- epsilon-InSe in P-6m2, +1.2% uniaxial strain along [11-20]: rev-vdW-DF2 mean atomic volume 30.0 Å3/atom
- rhombohedral scandium zirconium phosphide (ScZrP2) in R-3m, -2.4% uniaxial strain parallel to [0001]: SG4 mean atomic volume 17.7 Å3/atom
- LaYO3 in R-3: PET-OMat-S (machine-learned potential) mean atomic volume 16.2 Å3/atom
- PbMg2SeTe2 in P3m1: r²SCAN mean atomic volume 34.7 Å3/atom